DFT results

| compound | space group | system | functional | remark | result |
|---|---|---|---|---|---|
| Al,V:HfO2, orthorhombic Pbcn, 9.38% Al + 9.38% V on cation sites | - | zero pressure, one Hf26Al3V3O64 SQS | PBEsol | not checked against measurements | energy relative to the polar orthorhombic Pca2_1 phase -9.2 meV per formula unit |
| Ge(111)-Cl surface | - | reaction GeCl2(g) + Cl* → GeCl3* (insertion in a surface bond) at a surface Ge atom, 1.25 nm² simulation cell | r2SCAN+rVV10 | not checked against measurements | activation barrier relative to the adsorbed state 0.88 eV; transition state energy with respect to the isolated reactants 0.57 eV; reverse barrier 0.87 eV; energetic span of the reaction path (largest rise from any state to a later one) 0.88 eV |
| Cu | Fm-3m | Ta-S pair (Ta on Cu's site and S on Cu's site), 108-site supercell, 5.06 Å apart, on lattice sites 5.05 Å apart, sharing 1 host neighbour | r2SCAN | this method missed its lab check on indium's pairs in Cu and Ag; the interaction reaches far, so further shells and periodic images may matter | pair binding energy (positive when binding is favorable) 0.136 eV |
| amorphous SiO2 surface with 1.4 free OH/nm² | - | etch step (*O)2SiF2 + Cl2(g) → (*O)SiClF2 + *OCl (Cl2 breaking the Si-O back bond; once the site has reacted with 1 HF), at the silicon atom that originally has 1.58 and 1.58 Å Si-F bonds and 1.59 and 1.61 Å Si-O bonds, losing the 1.61 Å bond, 1.45 nm² per cell | HSE06-D3(BJ)//r2SCAN+rVV10 | not checked against measurements; one patch of a glass that a learned potential made; one site of one small amorphous model; other bonds change too; the surface is metastable, as it has a lower form | ΔE_rxn from isolated reactants to product 0.51 eV |
| bare (110)-oriented tantalum surface | - | ordered monolayer of the amine C12H27N (R-NH2 → RNH2*, R = dodecyl), 2-molecule cell, 3.72 molecules/nm² | r2SCAN+rVV10 on rev-vdW-DF2 geometries | not checked against measurements | reaction energy per molecule relative to the uncoated surface and gas-phase molecules (negative = favorable) -2.09 eV; WF of the uncoated surface 5.01 eV |
| Hf0.5Zr0.5O2/SiO2 (IL)/Si(001) | - | Si atom (bonded to 3 O at 1.62 to 1.66 Å and 1 Si at 2.49 Å; 1.5 Å from the defect's centre; 0.5 Å into the amorphous SiO2 from the SiO2/Hf0.5Zr0.5O2 interface nearest the channel's lower face) at an O vacancy (charge 0; 1.7 Å into the amorphous SiO2 from the SiO2/Hf0.5Zr0.5O2 interface nearest the channel's lower face) in a stack | HSE06 | one small model of the interface | IAO atomic charge of silicon in the electronic ground state 1.31 e |
| hydroxylated monoclinic HfO2(001), with 7.6 bridging OH per nm² | - | surface O atom (bonded to 2 Hf, and to Hf of the adsorbate; 0.1 Å below the adsorbate-free surface's top heavy atom; O-Hf 2.13 to 2.15 Å, O-adsorbate Hf 2.00 Å) beside the adsorbed product of the step O-H* + O-Hf(NMe2)3* → (O)2Hf(NMe2)2* + HNMe2 (earlier: Hf(NMe2)4 binds at O-H and loses NMe2 as HNMe2), coverage 0.95 per nm² | PBEsol ΔSCF on r2SCAN+rVV10 geometries | its lab check passed, but had no case like this; the product may have lower forms | BE(O 1s) relative to E_vac of the surface prior to adsorption (single-line experimental calibration) 535.94 eV; EB(O 1s) − EB(substrate O 1s) 0.54 eV |
| O diffusion along the Σ3 (111)[1-10] symmetric tilt grain boundary in bcc W | - | - | r2SCAN | this method missed its lab check | substitutional oxygen energy relative to the most stable oxygen state there 1.44 eV; relative energy of interstitial O, referenced to the most stable O state there 0.00 eV |
| interstitial H near the interface of HfO2 on In-terminated InAs(001) | - | 6.2 Å into the InAs from interface 1, the upper cation-terminated (001) face of InAs against HfO2, bonded to 1 As at charge +1, bonded to 1 In at charge -1 | HISS | one site in one model; shallow levels aren't counted | equilibrium defect charge state across the full band gap of InAs 1 e |
| Ta(NMe2)5 adsorbed on fluorinated bixbyite Y2O3(111), with 3.1 bridging F per nm² | - | undissociated, 0.52 molecules/nm² | RPBE-D3//r2SCAN+rVV10 | not checked against measurements | adsorption energy, defined as E(adsorbate/surface) − E(surface) − E(free adsorbate) -1.08 eV |
| fluorinated silica glass (SiOF) at 7 at.% F (simulated as Si36F8O68) | - | reaction Si-O + H2S → Si-SH + H-O of one molecule with one Si-O bond, single site chosen for a low-energy product: bond length 1.63 Å, Si under attack with 4 O neighbors, departing O with 2 Si neighbors and a bond angle of 128° | r2SCAN+rVV10 | this method missed its lab check on reaction energies; the glass is a bond-switching model | E(product) − E(empty glass) − E(free molecule) 0.10 eV |
| platinum dialuminide (PtAl2) | Fm-3m | fluorite phase, compressive loading parallel to [100], uniaxial stress condition | r2SCAN | past the first instability in r2SCAN | Al–Al bond length (most elongated bond, 12% compressive strain) 3.085 Å; Al–Al bond length (most elongated bond, 14% compressive strain) 3.106 Å; Al–Al bond length (most elongated bond, 16% compressive strain) 3.130 Å; Al–Al bond length (most elongated bond, 18% compressive strain) 3.157 Å; Al–Al bond length (most elongated bond, 20% compressive strain) 3.186 Å; Al–Al bond length (most elongated bond, 22% compressive strain) 3.210 Å |
| titanium aluminide (TiAl) | P4/mmm | L1₀ lattice, sheared in the [1-10] direction on the (111) plane, remaining stresses relaxed | RPBE | - | τ_true(γ = 21%) 7.10 GPa; τ_true(γ = 22.8%) 6.96 GPa; τ_true(γ = 24.5%) 6.46 GPa |
| bare InAs(110) surface | - | reaction Zn(CH3)2(g) → ZnCH3* + CH3* (dissociative adsorption; ZnCH3 goes to the As atom and CH3 to the In atom) at two bonded surface atoms (bare In and bare As), 1.57 nm² simulation cell | r2SCAN+rVV10 | this method missed its lab check on barriers | activation barrier relative to the adsorbed state 0.43 eV; transition state energy with respect to the isolated reactants -0.41 eV; reverse barrier 0.70 eV; energetic span of the reaction path (largest rise from any state to a later one) 0.43 eV |
| reaction Ru(chd)(CO)3* → Ru(CO)3* + chd* on Ru(10-15) precovered with 5.9 CO per nm² | - | 1.69 nm² cell, chd: 1,3-cyclohexadiene | harmonic transition-state theory on RPBE//rev-vdW-DF2 | the barrier may be far too high, as the path may not begin at the reactant's lowest pose; any barrier to entering the layer is left out; may be too fast, as any rise to the separated fragments isn't counted; DFT didn't follow the whole path | log₁₀ of the reaction probability per gas-surface collision at 300 °C, without blocking by the layer -19.9 |
| dititanium nitride (Ti2N) | P4_2/mnm | vacancy-assisted Sc migration, substituting for Ti, as a complex with a vacant Ti site | r2SCAN | - | local magnetic moment on Sc in the transition state 0 μB; saddle-point relaxation volume 2.5 Å³; shortest Sc-N interatomic distance at the saddle point 2.10 Å |
| rutile GeO2 (P42/mnm) with Ce on 6.25% of the Ge sites (2.2×10²¹ cm⁻³) | - | periodic array of neutral dopants, at the undoped r2SCAN lattice, site symmetry mmm, no spin-orbit coupling | r2SCAN | not checked against measurements; another form is close in energy, and other methods may prefer it | valence-band shift ΔEv relative to the undoped crystal, aligned at the host cores 0.016 eV; unfolded weight at the valence band edge Ev 95 %; projection of the VBM state onto Ce 0.1 %; change in CBM energy due to doping, with the host atom cores as reference 0.377 eV; spectral weight retained by the conduction band edge 83 %; percentage contribution of cerium to the conduction band minimum (CBM) 0.4 % |
| ferroelectric lithium tantalate | R3c | substitutional Ca impurity at the Ta site | DD-RSH-CAM | this charge state isn't settled | minimum Ca–O interatomic distance in charge state +3 2.15 Å; Δr(Ca) from the lattice site, q = +3 0.20 Å; minimum Ca–O interatomic distance in charge state +1 2.18 Å; Δr(Ca) from the lattice site, q = +1 0.09 Å; minimum Ca–O interatomic distance in charge state -2 2.18 Å; Δr(Ca) from the lattice site, q = -2 0.05 Å |
| a single Zn adatom at an A step (with a square microfacet) of Hf(0001) | - | - | transition-state theory on r2SCAN+rVV10 with PBEsol's prefactor | this method missed its lab check on barriers; the slab's magnetism may be an artefact | single-path rate of terrace migration by hopping at 25 °C 8.3e+08 s⁻¹; single-path rate of terrace migration by hopping at 100 °C 4e+09 s⁻¹; single-path rate of terrace migration by hopping at 250 °C 2.4e+10 s⁻¹; single-path rate of terrace migration by hopping at 400 °C 6.6e+10 s⁻¹ |
| aqueous reaction H2O + H16GeSi9 (SMILES [SiH2]1[SiH]2[SiH2][SiH]3[SiH2][SiH]1[SiH2][SiH]([SiH2]2)[GeH2]3) → H18GeOSi9 (SMILES [OH][GeH2][SiH]1[SiH2][SiH]2[SiH2][SiH2][SiH2][SiH]([SiH2]2)[SiH2]1) | - | undissociated solutes at 1 mol L⁻¹ in pure water, no explicit solvent molecules | ωB97M-V/SMD//B3LYP-D4 | checked against only a few measurements | change in Gibbs energy on reaction at 25 °C 42.4 kJ/mol; ΔE_elec of reaction 18.7 kJ/mol |
| diamond (carbon) | - | substitutional Mn, charge +1, spin 1, about C3v symmetry, nucleus: Mn with 12 C at 1.77 to 2.56 Å, part of the defect and with the most spin | r2SCAN on HSE06 geometries | - | spin density integrated over the atom's Voronoi cell 2.058 electrons |
| C on Ga's site with added H near the interface of Al2O3 on GaN(0001) | - | distance from interface 1 1.3 Å, within GaN, (0001) Ga-face in contact with Al2O3 | HSE06 | one site in one model; the passivant doesn't stay bonded at the defect; its depth differs with its charge | net spin magnetic moment in charge state +2 0.00 μB |
| dissociation of adsorbed HCHO into adsorbed HCO and H on Si/Ti-terminated C54 TiSi2(131) (a < b < c setting) | - | - | rev-vdW-DF2 | not checked against measurements | reaction energy with each species adsorbed separately 0.12 eV |
| 1L-GaS on polar 1L-Ga2S3 (α-In2Se3 type) | - | 1×1 on 1×1 supercell, polar layer strained to match, polarization pointing away from GaS, which sits on the sixfold-coordinated side | optB86b-vdW | not checked against measurements; this method probably binds layers somewhat too strongly | binding energy between the layers 19.95 meV/Å² |